First-principles data

We ran binary-encounter-Bethe (BEB) theory on Hartree-Fock orbitals with an ωB97M-V threshold on gaseous CF2Cl (name: chlorodifluoromethyl radical) (remark: not checked against measurements) and found that its electron-impact TICS at 70 eV is 5.96 Å², its electron-impact TICS at 100 eV is 6.18 Å², its electron-impact TICS at 200 eV is 5.38 Å², its electron-impact TICS at 500 eV is 3.40 Å² and its electron-impact TICS at 1000 eV is 2.13 Å².
We ran PBE0-D3(BJ)/SMD//B3LYP-D4 with no outer waters on the aqueous conversion of [NbO(O2)(OH)2(H2O)2]⁻ (distorted pentagonal bipyramidal, singlet, ligand bound by 2 O) to [NbO(O2)(OH)2(H2O)]⁻ (octahedral, singlet, ligand bound by 2 O) (balanced by liquid water; ligand, in any protonation state: peroxide) (remark: not checked against measurements) and found that its ΔG⦵ at 25 °C is -11.4 kJ/mol.
We ran LAK + Boltzmann transport with a constant relaxation time on RhLaGe2 (Cmcm, no. 63) (relaxed using the r2SCAN functional, c the shortest axis and b the longest) (remark: the same calculation in r2SCAN missed its lab check on Hall coefficients for a constant mean free path; a component's sign depends on the scattering that is assumed; so anisotropic that a polycrystal's value can lie far from the mean) and found that its ordinary RH at 295 K (H ∥ a, low-field limit, negative if electron-like) is 4.15 ×10⁻¹⁰ m³/C, its ordinary Hall effect (OHE) coefficient in a weak b-axis magnetic field at 295 K (negative for electrons) is 0.275 ×10⁻¹⁰ m³/C, its ordinary weak-field Hall coefficient at 295 K with the field along the c axis (negative for electron-like carriers) is 1.95 ×10⁻¹⁰ m³/C and its ordinary RH at 295 K (low-field limit, directional average, negative if electron-like) is 2.13 ×10⁻¹⁰ m³/C.
When aluminum on the silicon sublattice at the (001) stacking fault in titanium disilicide (Fddd, no. 70) (1/4[110] translation, with b the shortest axis and c the longest) is calculated with r²SCAN, the Bader charge on Al at the site closest to the fault plane is 0.98 e, the nearest-neighbour distance of Al at the site closest to the fault plane is 2.564 angstrom, the Bader charge on Al in the bulk-like region far from the fault is 1.00 e, the shortest bond length of Al in the bulk-like region away from the fault is 2.552 angstrom and the relaxation volume at a bulk-like site far from the fault plane is 3.5 Å3.
We ran r²SCAN on an O atom (bonded to 2 In and 1 Ga; to 1 In and 1 Ga without the defect; 3.77 Å from the defect) at an O vacancy holding two H (charge +2; as one H on metal and a hydroxyl; the missing O was bonded to 3 In and 1 Zn; nearest metals In at 2.0 Å, Zn at 2.1 Å, In at 2.3 Å, In at 2.7 Å and Ga at 3.1 Å) in non-crystalline In–Ga–Zn oxide with [In]:[Ga]:[Zn] = 4:2:3 (remark: such values missed their lab check; a learned potential made the glass) and found that its C_Q (e²qQ/h) of ¹⁷O is 5.83 MHz and its electric field gradient asymmetry parameter is 0.37.
When a Si atom (bonded to 4 Si at 2.34 to 2.35 Å; 2.7 Å from the defect's centre; 7.2 Å into the Si from the Si/SiO2 interface at the channel's lower face) at interstitial H (charge -1; 7.4 Å into the Si from the Si/SiO2 interface at the channel's lower face) in a stack of HfO2/SiO2 on Si(001) is calculated with HSE06 ΔSCF (remark: atoms' shifts narrowly missed their lab check; one small model of the interface; the frozen core made Si's shifts 12% too large in test molecules), the Si 2p core-level binding-energy shift ΔEB from the average peak position inside the pristine silicon is -0.45 eV.
We ran r²SCAN on LiNbO3 (R3c) (LiNbO3-type structure, in tension along [10-11], other stresses relaxed) and found that its small-strain Young's modulus is 179 GPa.
We ran PBEsol + defect scattering theory on the point defect Mo_Si in cobalt disilicide (Fm-3m, no. 225) (remark: not checked against measurements) and found that its residual resistivity per atomic percent in the dilute limit is 14.1 μΩ cm per at.%.
We ran r2SCAN + Boltzmann transport with a constant mean free path on beta1-ZnNi (cell and coordinates from the r²SCAN meta-GGA) (remark: not checked against measurements) and found that its relative resistivity change in a transverse magnetic field (orbital effect, averaged over three axes, B times mean free path of 100 T nm) is 0.46 %, its relative resistivity change in a transverse magnetic field (orbital effect, averaged over three axes, B times mean free path of 1000 T nm) is 15 %, its orbital magnetoresistance with field parallel to current (average of three axes, B times mean free path = 100 T nm) is 0.084 % and its orbital magnetoresistance with field parallel to current (average of three axes, B times mean free path = 1000 T nm) is 2.0 %.
When the point defect Cr_i in indium gallium zinc oxide (R3m, no. 160) is calculated with r²SCAN (remark: the guest may have taken a host atom's site), the d_min(Cr–O), q = +5 is 1.65 angstrom and the d_min(Cr–O), q = +4 is 1.77 angstrom.
We ran ωB97M-V//PBE0-D3(BJ) on the gas-phase reaction GaMe2(NEt2) → GaMe2(NHEt) + C2H4 (remark: not checked against measurements) and found that its ΔH‡ (298 K), one step is 280.8 kJ/mol, its Gibbs free energy of activation at 298 K and 1 bar (one step) is 281 kJ/mol, its Gibbs free energy of activation at 500 K and 1 bar (one step) is 280 kJ/mol and its Gibbs free energy of activation at 700 K and 1 bar (one step) is 279 kJ/mol.
When the N-terminated rock-salt TaN(111) / bcc Mo(110) junction (bottom layer named first, 5:6 surface-cell coincidence, residual strain ≤ 0.7%, close-packed rows at 19° to those of the preceding crystal) is calculated with RPBE (remark: the same calculation in r2SCAN missed its lab check; an idealized interface), the work of adhesion of Mo on TaN is 1.86 J m⁻².